First-principles data

[transition-state theory on rev-vdW-DF2//r2SCAN+rVV10 (no better than guessing on published processes)] bare Cu(111) versus β-Si3N4(0001) with 6.0 Si-H and 6.0 NH per nm², initial uptake of HfCl4 with no inhibitor, gas-phase precursor at a pressure of 10 Pa (remark: this method missed its lab check on sticking probabilities; first steps on ideal surfaces, not a film's selectivity; the limits are for a further step that takes 1 s or no time; this approach missed its lab check on selectivity; uptake on H-terminated Si3N4 may be too low): lower limit of log10 of the uptake rate on Cu(111) over that on H-terminated Si3N4 (150 °C) = 9.3, lower limit of log10 of the uptake rate on Cu(111) over that on H-terminated Si3N4 (250 °C) = 5.5, lower limit of log10 of the uptake rate on Cu(111) over that on H-terminated Si3N4 (350 °C) = 2.8, upper limit of log10 of the uptake rate on Cu(111) over that on H-terminated Si3N4 (150 °C) = 24.8, upper limit of log10 of the uptake rate on Cu(111) over that on H-terminated Si3N4 (250 °C) = 21.0, upper limit of log10 of the uptake rate on Cu(111) over that on H-terminated Si3N4 (350 °C) = 18.4